PBEsol gives Ca<sub>3</sub>Hg<sub>2</sub>P<sub>4</sub> [C2/m] (remark: without LO-TO splitting) a highest optical phonon frequency at Γ of 402 cm⁻¹.

PET-OMAD-S (machine-learned potential) predicts that Cd2Zn3S2Se3 [R3m] (-2% biaxial strain in the (11-20) plane) (remark: without LO-TO splitting) has a highest optical phonon frequency at Γ of 332 cm⁻¹.

r2SCAN+D3(BJ) gives Br<sub>2</sub>GaI [C2/m] (remark: without LO-TO splitting) a highest optical phonon frequency at Γ of 312 cm⁻¹.

SevenNet-0 (machine-learned potential) gives Zn5S2SeTe2 [Cm] (+2% biaxial strain in the (001) plane, other dimensions held) (remark: without LO-TO splitting) a highest optical phonon frequency at Γ of 246 cm⁻¹.

PBEsol gives As<sub>2</sub>BaGeO<sub>8</sub> [C2/m] (-1% (001) biaxial strain) (remark: without LO-TO splitting) a highest optical phonon frequency at Γ of 902 cm⁻¹.

SevenNet-0 (machine-learned potential) predicts that O<sub>6</sub>PbSc<sub>2</sub>Zr [R3] (remark: without LO-TO splitting) has a highest optical phonon frequency at Γ of 620 cm⁻¹.

AM05 predicts that CaF2-type iron disilicide (remark: without LO-TO splitting) has a highest optical phonon frequency at Γ of 333 cm⁻¹.

PBEsol gives Mo<sub>5</sub>Ta<sub>3</sub> [P4mm] (remark: without LO-TO splitting) a highest optical phonon frequency at Γ of 273 cm⁻¹.

PBEsol predicts that C<sub>2</sub>Hf<sub>4</sub>InMg [P-6m2] (remark: without LO-TO splitting) has a highest optical phonon frequency at Γ of 609 cm⁻¹.

PBEsol predicts that AgAl<sub>3</sub>Co<sub>2</sub> [P4/mmm] (remark: without LO-TO splitting) has a highest optical phonon frequency at Γ of 374 cm⁻¹.

PET-MAD-S 1.6 (machine-learned potential) gives HgPd<sub>7</sub> [Fm-3m] (remark: without LO-TO splitting) a highest optical phonon frequency at Γ of 213 cm⁻¹.

r2SCAN gives Al<sub>5</sub>AsInSb<sub>5</sub> [P3m1] (remark: without LO-TO splitting) a highest optical phonon frequency at Γ of 360 cm⁻¹.

r2SCAN gives PtSe [R3m] (+1% biaxial strain in the (0001) plane) (remark: without LO-TO splitting) a highest optical phonon frequency at Γ of 228 cm⁻¹.

PET-OMat-S (machine-learned potential) gives Ag<sub>2</sub>In<sub>2</sub>SSe<sub>4</sub>Zn [Cm] (remark: without LO-TO splitting) a highest optical phonon frequency at Γ of 305 cm⁻¹.

PET-MAD-S 1.6 (machine-learned potential) predicts that C<sub>2</sub>SiZr [Pmn2<sub>1</sub>] (remark: without LO-TO splitting) has a highest optical phonon frequency at Γ of 883 cm⁻¹.

r2SCAN gives F<sub>3</sub>K<sub>3</sub>MoO<sub>3</sub> [R3] (remark: without LO-TO splitting) a highest optical phonon frequency at Γ of 908 cm⁻¹.

rev-vdW-DF2 gives LiIrS2 [P-3m1] (remark: without LO-TO splitting) a highest optical phonon frequency at Γ of 356 cm⁻¹.

PBEsol gives Mg6InSn [P4/mmm] (remark: without LO-TO splitting) a highest optical phonon frequency at Γ of 242 cm⁻¹.

r2SCAN gives Ni<sub>5</sub>Ta [P-62m] (keeping the VNi<sub>5</sub> lattice) (remark: without LO-TO splitting) a highest optical phonon frequency at Γ of 335 cm⁻¹.

MACE-MPA-0 (machine-learned potential) predicts that Co<sub>2</sub>CuMnN [P4/mmm] (remark: without LO-TO splitting) has a highest optical phonon frequency at Γ of 551 cm⁻¹.

MACE-MPA-0 (machine-learned potential) gives LiLu2TaO6 [P21/c] (remark: without LO-TO splitting) a highest optical phonon frequency at Γ of 735 cm⁻¹.

HSE06 gives HfPt2Ga [P63/mmc] (+1.5% biaxial strain in the (11-20) plane, other dimensions held) (remark: without LO-TO splitting) a highest optical phonon frequency at Γ of 217 cm⁻¹.

r2SCAN gives Au<sub>2</sub>GeSe<sub>3</sub> [Imm2] (remark: without LO-TO splitting) a highest optical phonon frequency at Γ of 254 cm⁻¹.

HSE06 predicts that MgHgTe2 [Pmn21] (at 3 GPa) (remark: without LO-TO splitting) has a highest optical phonon frequency at Γ of 287 cm⁻¹.